{"formula": "MgAgInAl", "sg": "Cm", "case": "in the MgAgInGa lattice", "xc": "r2SCAN", "electron-phonon coupling parameter": 0.315, "electron mean free path λ (300 K) [nm]": 17.38}
{"formula": "RbSrCO3F", "sg": "P-6m2", "xc": "HSE06@PBE", "calculated smallest direct gap [eV]": 5.993}
{"formula": "AgAlTe2", "sg": "I-42d", "xc": "r2SCAN", "a [Å]": 6.375, "c-axis lattice parameter [Å]": 12.10, "calculated density [g cm⁻³]": 5.269, "mean NN distance [Å]": 2.676, "shortest Al–neighbor distance in the first coordination shell [Å]": 2.635, "longest Al bond length in the first coordination shell [Å]": 2.635, "experiment": "a = 6.3, c = 11.84 Å (chalcopyrite, 298 K)"}
{"formula": "PdPtAgZn", "sg": "I4/mmm", "xc": "r2SCAN", "remark": "without LO-TO splitting", "highest Γ-point phonon frequency [cm-1]": 217}
{"formula": "Tl3VO4", "sg": "Imm2", "case": "+0.75% strain applied along the [100] axis", "xc": "MN12-SX", "calculated smallest direct gap [eV]": 3.772}
{"formula": "NbOClBr2", "sg": "C2", "case": "-0.8% strain applied along the [100] axis", "xc": "rVV10", "remark": "without LO-TO splitting", "highest Γ-point phonon frequency [cm-1]": 596}
{"formula": "YNbS4", "sg": "I41/a", "xc": "r2SCAN", "reciprocal of the direction-averaged inverse hole effective mass [m_e]": 1.005}
{"formula": "WAlSe4", "sg": "C2/m", "xc": "PBEsol", "Voigt–Reuss–Hill shear modulus [GPa]": 38.22, "aggregate Young's modulus Y (VRH) [GPa]": 95.66, "isotropic Poisson ratio (VRH)": 0.251, "polycrystalline longitudinal elastic wave velocity vl [km s⁻¹]": 4.044, "polycrystalline transverse sound velocity [km s⁻¹]": 2.330, "Debye temperature derived from elastic moduli [K]": 280.5}